Within DFT (PBEsol), adsorbed atomic Cl on the (110) surface of NiAl in Pm-3m (unreconstructed, with the step along [1-11], on the vicinal (5 4 -1) surface with terraces 10.5 Å wide, one Cl per 9.9 Å of step, with Cl in the terrace's middle, bonded to 1 Al of the terrace and 2 Ni of the terrace) (remark: converged only to about 0.04 eV) is found to have a work function shift with respect to the clean surface, the lower of 2 distinct values of -0.07 eV and a ΔWF from the clean surface, higher of its 2 distinct values of -0.04 eV.

A foreign Si atom on the (111) crystal face of cubic Ir in Fm3̄m, No. 225 (Si adatom in a terrace hcp hollow of the unreconstructed stepped (332) surface, 12.5 Å terraces separated by close-packed B steps with triangular microfacets, one adatom per 8.1 Å of step) was studied in DFT (PBEsol) (remark: converged only to about 0.04 eV), where its work function change relative to the clean surface equals -0.19 eV.

Within DFT (PBEsol), atomic I_ads on the (0001) face of hexagonal Ru in P6₃/mmc, No. 194 (I adsorbed in an fcc hollow at the close-packed B-type step ({111}-like microfacet) and coordinated to 2 edge and 1 terrace Ru, one adsorbate per 8.1 Å of step, unreconstructed stepped (011̄9) surface, alternating A- and B-type steps, average terrace width 10.5 Å) (remark: converged only to about 0.04 eV) is found to have a work function change relative to the clean surface of -0.18 eV.

Within DFT (PBEsol), atomic C_ads on the (110) face of cubic W in Im3̄m, No. 229 (unreconstructed vicinal (5 4 1̄) face with terraces 11.6 Å across, ledges along [11̄1] decorated with one C per 8.2 Å, each binding to 1 edge-row W and 2 terrace W) (remark: converged only to about 0.04 eV) is found to have a work function change relative to the clean surface of 0.16 eV.

The solute Pt on the (100) surface of Cu in Fm-3m (unreconstructed, with the step along [011], on the vicinal (9 -1 1) surface with terraces 11.4 Å wide, one Pt per 7.6 Å of step, with Pt in place of a step-edge Cu atom) was studied in DFT (PBEsol) (remark: converged only to about 0.04 eV), where its work function change relative to the clean surface equals 0.16 eV.

Within DFT (PBEsol), a foreign Pd atom on the (110) crystal face of cubic Mo in Im3̄m, No. 229 ((5 4 1̄) vicinal slab, no reconstruction, steps ∥ [11̄1], terraces 11.5 Å across, 1 step-bound Pd adatom/8.1 Å of step) (remark: converged only to about 0.04 eV) is found to have a work function change relative to the clean surface of 0.02 eV.